DFT results

| Compound | System | Method | Remark | Result |
|---|---|---|---|---|
| vacant O site near the boundary between non-crystalline HfO₂ and non-crystalline SiO₂ | 2.0 Å into the amorphous HfO2 from interface 1, total charge 0, reaction: among the atoms of the O vacancy + H2, a step that breaks Hf-H, Hf-O, Hf-H, Hf-O, Hf-O and Hf-H and forms Hf-O, Hf-H, Hf-O, Hf-O, Hf-O, Hf-O, Hf-H, Hf-H and O-Si | RPBE | one path at one site in one model; a more direct path may be much lower; may include a change elsewhere in the stack; a doubtful saddle; no saddle lies above both ends; not checked against measurements | reverse barrier 1.33 eV |
| amorphous SiO₂ slab carrying 4.1 F atoms per nm² of surface | etch step (*O)2SiF2 + HF(g) + NH3(g) → (*O)SiF3 + *OH + NH3(g) (HF breaking the Si-O back bond, with NH3 as the proton's relay), at the Si atom initially bonded to two F (1.56, 1.58 Å) and two O (1.60, 1.61 Å), 1.61 Å bond cleaved, 1.45 nm² surface cell | RPBE//r2SCAN+rVV10 | r2SCAN+rVV10 missed its lab check on barriers; a barrierless path may exist; a higher saddle may lie on the way; one patch of a glass that a learned potential made; one site of one small amorphous model; the saddle covers only a later part of the step; the saddle covers only part of the step; the surface is metastable, as it has a lower form | transition-state energy relative to the adsorbed products 0.21 eV |
| am-HfO₂ with 6.7 F per nm² of surface | etch step *HfF4 + HCl(g) → *HfF4-Cl + H (on 1 O) (HCl splitting its H-Cl bond), site with one Hf atom initially bonded to three O (1.96, 2.03, 2.03 Å) and four F (2.16, 2.18, 2.25, 2.43 Å), 1.19 nm² surface cell | HSE06-D3(BJ)//r2SCAN+rVV10 | not checked against measurements; a barrierless path may exist; a higher saddle may lie on the way; one patch of a glass that a learned potential made; one site of one small amorphous model; other bonds change too; the product isn't quite the equation's; the saddle covers only a later part of the step; the saddle covers only part of the step; the saddle may be that of another motion; the surface is metastable, as it has a lower form | reverse barrier 0.58 eV |
| near-interface oxygen vacancy in a-SiO₂/a-InGaZnO₄, structural model 2 | 5.4 Å into the amorphous SiO2 from interface 1, total charge +1, reaction: Si-H-Si → Si-Si + H on a nearby anion | hybrid DFT (HSE06) | one path at one site in one model; the products have a lower arrangement; not checked against measurements | reverse barrier 1.78 eV; energy of reaction (final minus initial state) 0.38 eV |